Formula & Space group & Method & Remark & Phonon-limited electron mean free path at 295 K, calculated as ρλ divided by the phonon-limited resistivity [nm] & Current-weighted mean electron scattering length λ$_{mfp}$ at 295 K [nm] \\
\hline
L12 Mg3In & Pm-3m & RPBE + Boltzmann transport & the same calculation in r2SCAN missed its lab check & 14.6 & 15.2 \\